the reaction SiH4* → SiH3* + H* on Si-terminated tetragonal MoSi2(112) precovered with 8.1 Cl per nm² (1.24 nm² cell) was studied in rev-vdW-DF2 (remark: the layer has a lower arrangement that the search missed; the surface itself rearranges; the layer rearranges into a higher form than its reference, and a lower one may exist; may include a further rebuilding of the surface; a lower path, on which other bonds change too, may exist), where its Si-H separation at the saddle point for the dissociating bond equals 1.67 Å, its magnitude of the imaginary vibrational wavenumber at the saddle point, slab kept rigid equals 117 1/cm, its net Bader charge on the adsorbate in the activated complex equals 0.00 e and its ZPE correction to the forward barrier equals -0.02 eV. Within RPBE on r²SCAN geometries, vacancy-mediated migration of Zn in Ti₂CN (No. 141) (alloy with ordered site occupancy, diffusing atom at a Ti lattice site, forming a pair with a missing Ti atom) (remark: not checked against measurements; activation energies built on it missed their lab check) is found to have a barrier to long-range 3D migration of 3.59 eV and an E_saddle,max (solute hops) − E_min (solute–vacancy pair) of 0.93 eV. An H atom (of a hydroxyl; nearest O at 0.968 and 2.43 Å; its O has Ga at 1.94 Å (which has 5 O), In at 2.36 Å (6 O)) at interstitial H (charge -1; as a hydroxyl; nearest metals Ga at 2.4 Å, Ga at 2.7 Å, In at 2.8 Å, In at 3.0 Å and Ga at 3.1 Å) in amorphous In-Ga-Zn oxide (In:Ga:Zn = 1:4:1) was studied in LAK on r²SCAN geometries (remark: such values missed their lab check, which had only other elements; a learned potential made the glass; metals trap two of the electrons, and in HSE06 such forms are almost never as stable as charge +1), where its C_Q (e²qQ/h) of ²H equals 0.295 MHz and its EFG asymmetry parameter η equals 0.07. gaseous GaMe(O2CH) (name: (formato)(methyl)gallium) was studied in binary-encounter-Bethe (BEB) theory on G0W0 levels//ωB97X-D3(BJ) (remark: this method missed its lab check), where its peak total electron-impact ionisation cross-section equals 11.5 Å². A Co atom occupying a Pd lattice site in dipalladium silicide (No. 189) (lowest of the nonequivalent sites, elemental-reference or zero-vacancy-energy bounds for the rich limits, equilibrium with other compounds disregarded) was studied in DFT-r2SCAN (remark: not checked against measurements), where its solution energy of Co under Pd-rich conditions, relative to bulk Co equals 0.98 eV and its solution energy of Co under Si-rich conditions, relative to bulk Co equals -0.06 eV. Within rev-vdW-DF2, an ordered monolayer of the phosphonic acid C10H6F17O3P (R-PO(OH)2 → RPO3H* + H*, R = 1H,1H,2H,2H-perfluorodecyl, H* on a surface anion) on uncovered (110) surface of GeO₂ with the rutile structure (surface density 2.24 molecules per nm², 2 in each cell) (remark: this kind of calculation missed its lab check; sensitive to the slab's thickness; protons moved, so the layer isn't quite the equation's product) is found to have a molecular layer thickness, taken as the vertical distance from the uncoated surface's top atom to the layer's top atom, H not counted of 10.7 Å. A surface Ir atom (bonded to H and 9 Ir; level with the adsorbate-free surface's top heavy atom; one of 2 alike) beside the adsorbed product of the step C5H5* → C5H4* + H* (earlier: Cp is adsorbed alone) on bare Ir(111) (coverage 0.98 per nm²) was studied in RPBE ΔSCF on r²SCAN+rVV10 geometries (remark: its lab check passed, but had no case like this; the product may have lower forms), where its Ir 4f7/2 core-level binding energy relative to EF (calibrated against one experimental peak) equals 60.30 eV and its ΔBE(Ir 4f7/2) vs. the substrate peak equals -0.51 eV. A Cl atom occupying an As lattice site in gallium monoarsenide (q = 0, C2v) was studied in PBEsol at r²SCAN's lattice, where its average Cl–Ga bond length (2 bonds of the defect Cl, 64-site supercell, single k-point) equals 2.415 Å. A Sr atom occupying a Ga lattice site in beta-gallium sesquioxide (Ga site surrounded by 6 O atoms averaging 2.00 Å away, m_tot(q = +2) = 1 μB, m_tot(q = +1) = 2 μB) was studied in DFT-r2SCAN (remark: the same atoms are lower as another defect; the spin is unsure; may be a broken-symmetry spin state; one charge would lose its carrier to a band; the host also self-traps holes; from an extrapolated curve; such barriers missed their lab check, and real ones can be far lower), where its classical hole trapping barrier from configuration-coordinate potential energy curves, defect charge +1 before capture equals 0.32 eV and its Marcus activation energy for hole capture by the defect in charge state +1 equals 0.31 eV. The reaction Zn* + N2H4(g) → Zn(N2H4)* at a top Zn atom (originally bonded to 5 F) on ZnF2(110) (1.65 nm² cell) was studied in ωB97M-V//r²SCAN+rVV10 (remark: not checked against measurements), where its reaction energy for uptake of the ligand equals -2.25 eV. Within HISS, a complex of a Sn atom occupying a Hf lattice site and a Ta atom occupying a Hf lattice site in monoclinic hafnium(IV) oxide (N↑ − N↓ equivalent to 1 μB at q = 0 and 0 μB at q = -1) (remark: one charge is never the lowest (negative U)) is found to have a configuration coordinate displacement ΔQ for the 0/-1 transition of 1.96 amu^½ Å and a maximum atomic displacement between charge states 0 and -1 of 0.19 Å. A random distribution of aluminum vacancies in ruthenium monoaluminide (No. 221) (24% Al-site defects, equivalent to 11.8 in every 100 lattice sites, spins initialized ferromagnetically) was studied in DFT-PBEsol (remark: relaxed without spin), where its root mean square deviation (RMSD) of atomic positions from the lattice sites equals 0.27 Å and its maximum principal strain of any cell against the equal-volume ideal crystal, uncertainty up to 2 percentage points equals 0.8 %.